DFT results

ScMnRh2 [Fm-3m] | r²SCAN + SOC | spin part of the magnetisation: 0.84 T
BaGeTe2 [C2/c] | r²SCAN+rVV10 | density-of-states mass of conduction electrons: 1.2 mₑ | conduction band effective density of states Nc at room temperature: 3.2e+19 cm^-3 | energy separation between the two lowest conduction bands: 0.00 eV | effective hole mass: 0.46 mₑ | hole DOS effective mass: 1.7 mₑ | effective DOS Nv (T = 300 K): 5.5e+19 cm^-3